Calculated properties

Compound  Space group  System  Theory  Remark  top zone-centre optical mode [cm-1]
PdRh2Pt  I-4m2  -  DFT-PBEsol  without LO-TO splitting  232
RhCo7  Fm-3m  on the lattice of RhCu7  DFT-r2SCAN  without LO-TO splitting  266
AsCd4P2Rb  R-3m, no. 166  ε_biax = +1.5% in the (0001) plane, all other strains zero  DFT-PBEsol  without LO-TO splitting  268
Ga3Si5Zr4  Cm, no. 8  -  DFT-PBEsol  without LO-TO splitting  372
In5Sn  C2, no. 5  -  DFT-PBEsol  without LO-TO splitting  117
Cd5Se6Zn  P3m1, no. 156  -  DFT-r2SCAN  without LO-TO splitting  224
Bi3S3O2  I4/mmm  +2.4% biaxial strain in the (001) plane  HSE06+D3(BJ)  without LO-TO splitting  553
Ta2AlC  R3m  -  PET-OMat-S (machine-learned potential)  without LO-TO splitting  655
In2Sb4SnZn  I-42m, no. 121  -  PET-OMat-S (machine-learned potential)  without LO-TO splitting  175
GaMgPd2  P6_3/mmc, no. 194  -  MACE-MPA-0 (machine-learned potential)  without LO-TO splitting  224
CaGeMg  F-43m, no. 216  -  PET-OMAD-S (machine-learned potential)  without LO-TO splitting  220
Cd2Zn4SeS5  P1  -  DFT-r2SCAN  without LO-TO splitting  323
BHg2LiSe4  I-4, no. 82  (001) plane strained biaxially by +1.5%  DFT-HSE06  without LO-TO splitting  573
AgSr2  Pnnm, no. 58  -  DFT-HSE06  without LO-TO splitting  119
AgCoNi  I4mm, no. 107  -  MACE-MPA-0 (machine-learned potential)  without LO-TO splitting  222
Pb3S4Zn  Amm2, no. 38  -  DFT-PBEsol  without LO-TO splitting  281
ordered Ba0.5Ca0.5NiRuGe2  C222, no. 21  -  MACE-MPA-0 (machine-learned potential)  without LO-TO splitting  235
AlCuZn2  I-4m2, no. 119  -  DFT-HSE06  without LO-TO splitting  244
GeSi4C  Imm2  -  DFT-HSE06  without LO-TO splitting  610
CaLaLuZn  I4/mmm, no. 139  -  DFT-PBEsol  without LO-TO splitting  182
KMgSb  P4/nmm, no. 129  -  DFT-PBEsol  without LO-TO splitting  266
As2BGa  R3m, no. 160  under 7.5 GPa  AM05  without LO-TO splitting  678
CrPt5  P4/mmm, no. 123  -  DFT-r2SCAN  without LO-TO splitting  260
Cu3In3SiSe8  P-4  on the lattice of Cu3Ga3SiSe8  PET-OMAD-S (machine-learned potential)  without LO-TO splitting  436